Calculated properties

Zr-Ag-Al compound ZrAgAl [P-6m2] | BLYP | elastic stiffness coefficient c13: 69.29 GPa | elastic stiffness coefficient c33: 127.4 GPa | elastic stiffness coefficient c44: 49.94 GPa | Hill-averaged Poisson ratio: 0.292 | isotropic aggregate V_P: 4.997 km/s | polycrystalline transverse sound velocity: 2.708 km/s
rutile tin(IV) oxide [P4_2/mnm], -3% biaxial (110) strain at constant perpendicular cell length | HSE06 hybrid DFT | calculated E_g: 3.59 eV; vs lab value: unstrained SnO2 (P42/mnm): band gap = 3.62 eV (300 K)
In-Ga-Bi compound In2GaBi3 [I-4m2] | HSE06 hybrid DFT | calculated E_g: 0.00 eV
AgPN2 [I-42d] | HSE06+BSE | n(589 nm) with excitonic effects: 2.333
Ca-Fe-Al compound CaFe2Al3 [P4/mmm] | HSE06 hybrid DFT | electronic DOS in a window of about ±0.2 eV centered on the Fermi energy: 0.243 states/eV per atom | spin polarization ratio near the Fermi energy: -0.51 % | VRH shear modulus G: 46.92 GPa | Young's modulus E in the Hill approximation: 116.4 GPa | elastic stiffness coefficient c11: 112.5 GPa | elastic stiffness coefficient c12: 72.53 GPa
barium palladium arsenide BaPdAs [P-6m2] | r2SCAN-L | formation enthalpy: -1.02 eV atom⁻¹
Mn3Mo [Immm], -1.6% biaxial strain in the (001) plane | DFT (PBEsol) | electronic DOS in a window of about ±0.2 eV centered on the Fermi energy: 1.446 states/eV per atom | average band velocity magnitude at E_F: 2.352 10⁵ m/s | spin polarization ratio near the Fermi energy: 48.82 % | maximum site-projected spin moment: 1.470 Bohr magnetons | E_strain: 7.624 meV per atom | half-trace of the in-plane stress tensor (compression negative): -6.098 GPa
AuGeBi [P3m1] | PET-OMat-S (machine-learned potential) (remark: doubtful: it relaxed to a cell whose proportions differ from the given one's by over 8%) | VRH shear modulus G: 7.12 GPa | Young's modulus E in the Hill approximation: 20.30 GPa | elastic stiffness coefficient c11: 75.25 GPa | elastic stiffness coefficient c12: 61.37 GPa | elastic stiffness coefficient c13: 28.87 GPa | elastic stiffness coefficient c33: 49.27 GPa
SnGeO4 [Cmmm], +3% biaxial strain in the (001) plane | r2SCAN meta-GGA | E_strain: 19.58 meV per atom | half-trace of the in-plane stress tensor (compression negative): 9.597 GPa
hafnium selenide Hf3Se2 [I4/mmm] | r2SCAN-L (remark: doubtful: it includes the strain energy of another functional's geometry) | formation enthalpy: -0.99 eV atom⁻¹
ZrO2 [P42/nmc], +3% uniaxial strain along [100] | PET-MAD-S 1.6+D3(BJ) (machine-learned potential) | E_strain: 7.915 meV per atom | uniaxial stress σ (positive in tension): 7.365 GPa
titanium niobium nitride Ti3NbN4 [Pmm2] | AM05 (remark: doubtful: it includes the strain energy of another functional's geometry) | formation enthalpy: -1.39 eV atom⁻¹